{"compound": "Y2Pt4InAl", "space_group": "#164", "method": "r2SCAN", "absorptive part of the interband relative permittivity at 3 eV": 8.8, "absorptive part of the interband relative permittivity at 5 eV": 7.5}